[DFT (r2SCAN)] TiTaN₂ in I4₁/amd, Pt_Ta center, an ordered alloy: net Bader charge of platinum = -0.01 e, local magnetic moment on Pt = 0 μB, Ω_rel = 8.1 Å³, shortest platinum-nitrogen distance = 1.99 Å, shortest platinum-titanium distance = 2.51 Å
[DFT (r2SCAN)] OsAl in Pm-3m, Pt migration by the vacancy mechanism, on Al's site, paired with a vacancy of Al (remark: in the lowest pair an atom of Os has filled the Al vacancy and left its own site empty): Bader charge of Pt in the lowest-energy configuration = -0.63 e, magnetic moment of Pt in the lowest-energy state = 0 μB, defect-induced volume change upon relaxation, lowest-energy state = 0.5 Å³, minimum Pt-Os distance in the ground state = 2.59 Å, minimum Pt-Al distance in the ground state = 2.81 Å
[r2SCAN on r2SCAN+rVV10 geometries] pristine Pt(111), surface Pt atom (bonded to 2 H and 9 Pt; 0.1 Å above the adsorbate-free surface's top heavy atom; one of 3 alike) beside reacted trisilylamine (split into H3NSi3 (on Pt) and 6 × H (on Pt)), coverage 0.94 per nm² (remark: other products may be lower): ground-state Bader charge of Pt = -0.04 e, final-state Bader charge of Pt, including the core-hole charge = 0.03 e
[DFT (r2SCAN)] TaC (tantalum carbide) in Fm-3m, additional atom of platinum, having taken the site of one C, which it pushed off: net Bader charge of platinum = -1.19 e, local magnetic moment on Pt = 0 μB, Ω_rel = 24.6 Å³, shortest platinum-carbon distance = 2.03 Å, shortest platinum-tantalum distance = 2.49 Å
[DFT (r2SCAN)] excess Pt atom in non-crystalline InGaZnO₄, charge +2, mean over cells (remark: a learned potential made the glass): Bader net charge qB of Pt at the initial site of the migration path = 0.81 e, initial-state total magnetic moment for migration = 0.0 μB, shortest interatomic distance to Pt in the initial state of migration = 2.01 Å, strain energy of the glass in the initial state of migration = 2.80 eV
[r2SCAN on r2SCAN+rVV10 geometries] clean β-Si₃N₄(0001) slab, Pt atom (bonded to 5 C, and to N of the surface) of intact adsorbed Pt(MeCp)Me3, coverage 0.67 per nm² (remark: the surface is metastable, as it has a lower form; partly dissociated, with a bond stretched by over 18%; at best metastable, as a reacted form is lower): ground-state Bader charge of Pt = 0.59 e, final-state Bader charge of Pt, including the core-hole charge = 0.55 e, change in adsorbate Bader electron population from the ground state to the core-hole state (overestimates electron transfer) = 0.31